First-principles data

Within PBEsol ΔSCF on r²SCAN geometries, a Zr atom (bonded to 6 O at 1.91 to 2.21 Å; 3.2 Å into the amorphous ZrO2 from the electrode's outer plane) in a stack of amorphous ZrO2 between TiN(001) electrodes with 5.2 more O per nm² (remark: atoms' shifts narrowly missed their lab check; one small model of the interface; the shift's zero is unsure by a few tenths of an eV) is found to have a Zr 3d core-electron binding energy shift (ΔCEBE), zeroed at the mean for amorphous ZrO2 lying 3 to 5.5 Å from the metal of -0.48 eV, an initial-state Zr 3d binding-energy shift, referenced to the average in the a-ZrO2 at 3–5.5 Å from the metal of -0.56 eV and a core-hole screening contribution to the Zr 3d shift with respect to the average line in the amorphous ZrO2 between 3 and 5.5 Å from the metal of 0.08 eV.
Within scalar-relativistic CCSD(T), a free pair of neutral magnesium and technetium atoms (head-on approach along the lowest potential curve found, at the stated c.m. energy) (remark: not checked against measurements; less sure, as one determinant describes the pair poorly) is found to have a minimum internuclear distance at a collision energy of 100 eV of 0.988 Å and a minimum internuclear distance at a collision energy of 300 eV of 0.728 Å.
An O atom (bonded to 3 In and 1 Zn; 2.82 Å from the defect) at an O vacancy (charge 0; the missing O was bonded to 2 In and 1 Zn; nearest metals In at 1.7 Å, In at 1.9 Å, Zn at 2.1 Å, In at 3.4 Å and In at 3.5 Å) in amorphous 10:1:1 indium-gallium-zinc oxide was studied in HSE06 on r²SCAN geometries (remark: such values missed their lab check; a learned potential made the glass; it may ionize in a larger cell), where its C_Q(¹⁷O) equals 1.88 MHz.
Within rev-vdW-DF2, CH3CHCH2* -> CH3CHCH* + H* on IrSi(011) with Si termination, in the b < a < c setting is found to have a d(C–H) at the transition state for the bond being cleaved of 1.69 Å, an imaginary frequency of the transition state (magnitude, rigid slab) of 710 cm-1, a q_ads(TS), net Bader charge of -0.74 e and a ΔE_ZPE‡ for the forward reaction of -0.13 eV.
Within GGA-PBEsol, the band of the Mo-N stretch of NH bonded to Al and Mo (mixed with the Al-N stretch of NH bonded to Al and Mo; bend of NH bonded to Al and Mo; one mode per cell) at the reacting site after the step N-H* + MoO2Cl2 → N-MoO2Cl* + HCl on AlN(10-10) fully covered with Al–NH2 and N–H groups (one adsorbate per top-layer Al or N) (slab model with a cell area of 0.9 nm²) (remark: the product may have lower forms) is found to have an average length of the bonds undergoing the stretching vibration of 1.933 Å.
A Zn atom (bonded to 5 O; to 4 O without the defect; 3.87 Å from the defect) at an O vacancy (charge 0; the missing O was bonded to 1 In and 3 Zn; nearest metals In at 1.9 Å, Zn at 2.0 Å, Zn at 2.5 Å, Zn at 2.6 Å and Zn at 3.3 Å) in amorphous In-Zn oxide (In:Zn = 1:2) was studied in r²SCAN (remark: such values missed their lab check; a learned potential made the glass; the structure isn't a minimum in HSE06; includes a lasting rearrangement of the glass), where its ⁶⁷Zn NQCC (C_Q) equals 9.7 MHz and its electric-field-gradient (EFG) asymmetry η equals 0.24.
The O(i) defect in orthorhombic HfSi (hafnium monosilicide) (No. 62) was studied in RPBE + defect scattering theory (remark: not checked against measurements; only the initial slope, as a whole at.% may add far less; spin-orbit coupling would change it), where its direction-averaged residual resistivity per atomic percent in the dilute limit equals 33.0 μΩ cm per at.%.
Within optB88-vdW//r²SCAN+rVV10, the reaction [C4H9N]H* + Ru(EtCp)2 → [C4H9N]Ru(EtCp)* + EtCpH (Ru(EtCp)2 = bis(ethylcyclopentadienyl)ruthenium) at a full inhibitor layer of butylamine (bound by BuNH2 → C4H10N* + ½ H2; 5.6 per nm²), less one molecule per cell, on clean TiN(100) (1.78 nm² periodic slab model) (remark: not checked against measurements; a lower path may exist; from a constrained structure, not a true saddle) is found to have a transition-state energy relative to the separated reactants of 5.38 eV and an activation energy Ea referenced to the adsorbed state of 6.51 eV.
Interstitial O in monoclinic HfO2 (P21/c) (charge -1, spin 1/2, about C1 symmetry, nucleus: Hf with 7 O at 2.05 to 2.25 Å, 3.17 Å from the atom with the most spin) was studied in r²SCAN on HSE06 geometries (remark: this charge is never the stable one), where its local spin population from Voronoi analysis equals -0.006 electrons.
The ligand transfer O* + SO2Cl2 → O-SO2Cl* + Cl*, which hands Cl to a top Ti atom (originally bonded to 5 O) on bare rutile TiO2(110) (1.15 nm² cell) was studied in r²SCAN+rVV10 (remark: sensitive to the slab's thickness), where its length of the Cl–Ti bond formed in the reaction, in the product geometry equals 2.21 Å and its length of the S–O bond formed in the reaction, in the product geometry equals 1.51 Å.
the gas-phase reaction ZrCl3(acac) → ZrCl2(acac) + Cl (acac: acetylacetonato) was studied in PBE0-D3(BJ) (remark: not checked against measurements), where its DH_298 (bond dissociation enthalpy) equals 395.9 kJ/mol and its ΔS_rxn at 298 K and 1 bar equals 121 J/(mol K).
Within r²SCAN, V_O+NH near the interface of amorphous Al2O3 on amorphous InGaZnO4 (at a depth of 5.1 Å in amorphous Al2O3 from interface 1) (remark: one site in one model; a metastable level in HSE06; the glass itself may hold the carrier; the passivant doesn't stay bonded at the defect; the same calculation in HSE06 missed its lab check) is found to have a thermodynamic transition level ε(+2/+1) relative to the valence band maximum of amorphous InGaZnO4 of 0.61 eV.
the gas-phase reaction In(SiH3)3 → In(SiH3)2 + SiH3 was studied in ωB97M-V//PBE0-D3(BJ) (remark: not checked against measurements), where its DH_298 (bond dissociation enthalpy) equals 257.9 kJ/mol, its Gibbs free energy change of the reaction at 298 K and 1 bar equals 210 kJ/mol, its Gibbs free energy change of the reaction at 500 K and 1 bar equals 176 kJ/mol and its Gibbs free energy change of the reaction at 700 K and 1 bar equals 142 kJ/mol.
a short-circuited metal-ferroelectric-metal capacitor of P4mm PbTiO3(001) with SrO-terminated SrRuO3(001) as the metal (17 cation planes thick, ending in TiO2, cubic perovskite SrRuO3 strained to fit the film, abrupt single-domain model, with Zr in place of all the outermost cations at its top interface, polarized away from the top interface) was studied in PBEsol on r²SCAN+rVV10 geometries (remark: not checked against measurements; sensitive to spin; carriers spilled into the film in r2SCAN+rVV10, so barriers and fields reflect a pinned band edge, not the interface), where its out-of-plane electric field in the film (negative when opposite to the polarization) equals -3.3 MV/cm.
the O interstitial at the 61.9° Σ17 (1 -5 5)/(-7 -1 1) asymmetric GB of CaF2-type CoSi2 (MLIP stability rank 55/77 (rank 1 most stable), solute coverage 0.99 atoms/nm²) was studied in r²SCAN (remark: may depend on the cell's size; without spin, though a magnetic state lies lower), where its smallest distance between an oxygen atom and any silicon atom equals 1.71 Å, its net atomic charge of the O solute from Bader analysis equals -1.61 e and its V_Vor of solute O equals 9.6 Å³.
gaseous HfCl(OH)3 (name: chlorotrihydroxohafnium) was studied in ωB97X-D3(BJ), where its charge on the Hf atom from Hirshfeld population analysis (HPA) equals 0.83 e, its charge on the Cl atom from Hirshfeld population analysis (HPA) equals -0.25 e and its Hirshfeld charge on each OH ligand equals -0.20 e.